LaCuS2 (P21/c) by r2SCAN with spin–orbit coupling -> σ/τ (undoped, 900 K) 0.00041 ×10¹⁸ per Ω m s
wurtzite ZnO by r2SCAN with spin–orbit coupling (remark: The undoped crystal's own electrons and holes change the coefficient by 10 μV/K or more up to 10¹⁸ per cm³ at 900 K, and the second set's often at heavier doping and lower temperature too. Those values hang on the gap, and on giving electrons and holes the same relaxation time. r2SCAN usually makes a gap too narrow. HSE06 gives these bands a gap of 2.52 eV) -> σ/τ (undoped, 900 K) 0.0046 ×10¹⁸ per Ω m s